Calculated properties

Crystal; Case; Theory; Remark; Result
a-GaZnO (Ga:Zn = 2:1); Ga atom (bonded to 4 O at 1.82 to 1.88 Å) (the 3rd highest in coupling of 4 such), defect-free, quenched sample 3; LAK on r²SCAN geometries; "such values missed their lab check; a learned potential made the glass"; NQCC C_Q for Ga-71 -13.1 MHz
amorphous form of Ga2O3; Ga atom (bonded to 4 O at 1.81 to 1.87 Å), defect-free, quenched sample 8; LAK on r²SCAN geometries; "such values missed their lab check; a learned potential made the glass"; NQCC C_Q for Ga-71 15.9 MHz
amorphous InGaZnO4 quenched at 3 K/ps; "Ga atom (bonded to 5 O; to 6 O without the defect; 2.33 Å from the defect) at an O vacancy with one H 2.1 Å away (charge -1; as H on metal; the missing O was bonded to 2 In, 1 Ga and 1 Zn; the metals nearest to the vacant site are In at 1.3 Å, In at 2.1 Å, Ga at 2.3 Å, Zn at 2.7 Å and Ga at 3.4 Å)"; HSE06 on r²SCAN geometries; "such values missed their lab check; a learned potential made the glass; metals trap two of the electrons, and in HSE06 such forms are almost never as stable as charge +1"; NQCC C_Q for Ga-71 -11.5 MHz
a-GaZnO (Ga:Zn = 5:1); "Ga atom (neighbours O at 1.92, 1.96 and 1.99 Å; H at 1.61 and 1.87 Å; nearest metal Ga at 3.02 Å; 1.61 Å from the defect) at an O vacancy holding two H (charge 0; as two H on metals; the missing O was bonded to 2 Ga and 1 Zn; nearest metals Ga at 1.7 Å, Ga at 1.9 Å, Zn at 2.0 Å, Ga at 3.0 Å and Ga at 3.2 Å)"; HSE06 on r²SCAN geometries; "such values missed their lab check; a learned potential made the glass"; "NQCC C_Q for Ga-71 -28.0 MHz; ηQ 0.78"
amorphous In-Ga-Zn-O (In:Ga:Zn = 1:4:1); "Ga atom (bonded to 5 O; to 4 O without the defect; 3.12 Å from the defect) at an O vacancy holding one H (charge +1; as H on metal; the missing O was bonded to 2 Ga and 1 Zn; nearest metals Zn at 1.6 Å, Ga at 1.7 Å, Ga at 3.1 Å, Ga at 3.1 Å and Ga at 3.3 Å)"; HSE06 on r²SCAN geometries; "such values missed their lab check; a learned potential made the glass"; NQCC C_Q for Ga-71 -11.8 MHz
a-GaZnO (Ga:Zn = 1:2); "Ga atom (bonded to 4 O; 2.44 Å from the defect) at interstitial H (charge +1; as a hydroxyl; nearest metals Ga at 2.3 Å, Zn at 2.4 Å, Ga at 2.4 Å, Ga at 2.6 Å and Zn at 2.7 Å)"; DFT (r2SCAN); "such values missed their lab check; a learned potential made the glass; the sign means little, as η is near 1"; "NQCC C_Q for Ga-71 12.5 MHz; ηQ 0.94"
a-InGaO (In:Ga = 2:1); "Ga atom (bonded to 5 O; 3.55 Å from the defect) at an O vacancy holding two H (charge 0; as two H on metals; the missing O was bonded to 2 In and 1 Ga; nearest metals Ga at 1.9 Å, In at 2.0 Å, In at 2.1 Å, In at 3.4 Å and In at 3.8 Å)"; LAK on r²SCAN geometries; "such values missed their lab check; a learned potential made the glass; the structure isn't a minimum in HSE06; includes a lasting rearrangement of the glass"; NQCC C_Q for Ga-71 -9.2 MHz
a-InGaO (In:Ga = 1:5); "Ga atom (bonded to 5 O; 2.92 Å from the defect) at interstitial H (charge -1; as H on metal; nearest metals Ga at 1.6 Å, Ga at 2.3 Å, Ga at 2.4 Å, Ga at 2.9 Å and In at 3.2 Å)"; DFT (r2SCAN); "such values missed their lab check; a learned potential made the glass; usually not the lowest form at this charge"; "NQCC C_Q for Ga-71 15.9 MHz; ηQ 0.47"
amorphous In-Ga-Zn-O (In:Ga:Zn = 3:2:1); Ga atom (bonded to 4 O at 1.82 to 1.87 Å), defect-free, quenched sample 7; LAK on r²SCAN geometries; "such values missed their lab check; a learned potential made the glass; the sign means little, as η is near 1"; NQCC C_Q for Ga-71 11.4 MHz
amorphous In-Ga-Zn oxide (In:Ga:Zn = 2:3:1); "Ga atom (bonded to 4 O; 3.96 Å from the defect) at interstitial H (charge -1; as a hydroxyl; nearest metals Ga at 2.5 Å, In at 2.7 Å, In at 2.8 Å, In at 3.0 Å and Ga at 3.0 Å)"; DFT (r2SCAN); "such values missed their lab check; a learned potential made the glass; it may ionize in a larger cell; metals trap two of the electrons, and in HSE06 such forms are almost never as stable as charge +1"; "NQCC C_Q for Ga-71 17.5 MHz; ηQ 0.87"
amorphous In-Ga-Zn-O (In:Ga:Zn = 2:1:3); "Ga atom (bonded to 6 O; to 5 O without the defect; 2.56 Å from the defect) at interstitial H (charge +1; as a hydroxyl; nearest metals Zn at 2.3 Å, Ga at 2.5 Å, Ga at 2.6 Å, In at 2.6 Å and In at 2.9 Å)"; DFT (r2SCAN); "such values missed their lab check; a learned potential made the glass; the sign means little, as η is near 1"; "NQCC C_Q for Ga-71 -15.8 MHz; ηQ 0.96"
a-InGaO (In:Ga = 1:1); "Ga atom (bonded to 4 O; 3.64 Å from the defect) at an O vacancy holding one H (charge +1; as H on metal; the missing O was bonded to 1 In and 2 Ga; nearest metals Ga at 1.9 Å, In at 2.2 Å, Ga at 2.4 Å, Ga at 2.9 Å and Ga at 3.5 Å)"; LAK on r²SCAN geometries; "such values missed their lab check; a learned potential made the glass; the sign means little, as η is near 1"; NQCC C_Q for Ga-71 9.5 MHz
a-InGaO (In:Ga = 1:2); Ga atom (bonded to 5 O at 1.89 to 2.13 Å), defect-free, quenched sample 5; r²SCAN with semicore states; "such values missed their lab check; a learned potential made the glass"; NQCC C_Q for Ga-71 -14.5 MHz
a-GaZnO (Ga:Zn = 1:1); "Ga atom (bonded to 4 O; 2.20 Å from the defect) at an O vacancy (charge +2; the missing O was bonded to 2 Ga and 1 Zn; nearest metals Ga at 2.0 Å, Ga at 2.1 Å, Zn at 2.1 Å, Ga at 2.2 Å and Ga at 3.2 Å)"; DFT (r2SCAN); "such values missed their lab check; a learned potential made the glass; includes a lasting rearrangement of the glass"; "NQCC C_Q for Ga-71 -21.0 MHz; ηQ 0.63"
amorphous In-Ga-Zn-O (In:Ga:Zn = 1:3:6); "Ga atom (bonded to 5 O; 3.46 Å from the defect) at an O vacancy holding one H (charge +1; as H on metal; the missing O was bonded to 1 In, 1 Ga and 2 Zn; nearest metals Zn at 1.9 Å, Zn at 2.0 Å, Ga at 2.4 Å, In at 2.4 Å and Zn at 2.9 Å)"; HSE06 on r²SCAN geometries; "such values missed their lab check; a learned potential made the glass"; NQCC C_Q for Ga-71 -27.5 MHz
amorphous In-Ga-Zn oxide (In:Ga:Zn = 1:2:1); "Ga atom (neighbours O at 1.95, 1.95, 1.97 and 2.11 Å; H at 1.58 Å; nearest metal Zn at 2.87 Å; 1.58 Å from the defect) at an O vacancy holding two H (charge 0; as two H on metals; the missing O was bonded to 1 In, 1 Ga and 1 Zn; nearest metals Zn at 1.8 Å, Ga at 2.1 Å, In at 2.6 Å, Ga at 3.1 Å and Ga at 3.2 Å)"; HSE06 on r²SCAN geometries; "such values missed their lab check; a learned potential made the glass; the sign means little, as η is near 1"; "NQCC C_Q for Ga-71 11.7 MHz; ηQ 0.95"
amorphous In-Ga-Zn-O (In:Ga:Zn = 5:1:6); "Ga atom (bonded to 4 O; 2.89 Å from the defect) at interstitial H (charge +1; as a hydroxyl; nearest metals In at 2.6 Å, Zn at 2.7 Å, In at 2.8 Å, In at 2.8 Å and Ga at 2.9 Å)"; LAK on r²SCAN geometries; "such values missed their lab check; a learned potential made the glass; the sign means little, as η is near 1"; NQCC C_Q for Ga-71 11.2 MHz
a-InGaO (In:Ga = 3:1); "Ga atom (bonded to 5 O; 3.72 Å from the defect) at an O vacancy (charge +2; the missing O was bonded to 3 In and 1 Ga; nearest metals In at 2.0 Å, In at 2.0 Å, Ga at 2.2 Å, In at 2.6 Å and Ga at 3.7 Å)"; LAK on r²SCAN geometries; "such values missed their lab check; a learned potential made the glass"; NQCC C_Q for Ga-71 5.3 MHz
a-GaZnO (Ga:Zn = 1:5); Ga atom (bonded to 4 O at 1.79 to 1.89 Å), defect-free, quenched sample 4; r²SCAN with semicore states; "such values missed their lab check; a learned potential made the glass"; NQCC C_Q for Ga-71 -18.7 MHz